crystal & space group & case & functional & remark & magnetization M [Bohr magnetons per atom] \\
\hline
Al1 Fe1 La2 O6 & R-3, No. 148 & under biaxial strain of +1.6% in the (0001) plane & GGA-PBEsol & doubtful: the cells may be in different spin or electronic states, so their differences needn't come from the stated change & 0.29 \\